When Gd3 Pd4 Si4 (#71) is calculated with r²SCAN+rVV10 (remark: the magnetic order is undecided), the magnetization M is 0.68 μ_B/atom.
When Cu2HgSiTe3Se (Cm) is calculated with r²SCAN+rVV10, the magnetization M is 0.00 μ_B/atom.
We ran r2SCAN on K2 O8 Rb1 Sc1 V2 (#164) and found that its magnetization M is 0.00 μ_B/atom.
We ran HSE06+D3 on Ag2 Ge1 Hg1 Te4 (#82) and found that its magnetization M is 0.00 μ_B/atom.
We ran HSE06 on Mg7 Ni1 O8 (#123) and found that its magnetization M is 0.00 μ_B/atom.
When NdTe3 (Cmcm) is calculated with rev-vdW-DF2 (remark: 4f moments left out), the magnetization M is 0.00 μ_B/atom.
When Bi1 O5 Ru1 (#1) is calculated with r2SCAN, the magnetization M is 0.00 μ_B/atom.
We ran r²SCAN+rVV10 on L12 PdCu3 (Pm-3m) and found that its magnetization M is 0.00 μ_B/atom.
We ran r2SCAN on La2 Pt1 Si1 (#38) and found that its magnetization M is 0.00 μ_B/atom.
We ran r2SCAN on Ga1 Ni1 U1 (#189) and found that its magnetization M is 0.00 μ_B/atom. Experiment gives Ga1 Ni1 U1 (P-62m) a saturation moment per atom of 0.433 μB (single crystal, along c).
We ran r2SCAN on Nd3 Te2 Tl1 (#62) (remark: 4f moments left out) and found that its magnetization M is 0.00 μ_B/atom.
We ran r2SCAN on Al1 Ir3 Y2 (#166) and found that its magnetization M is 0.00 μ_B/atom.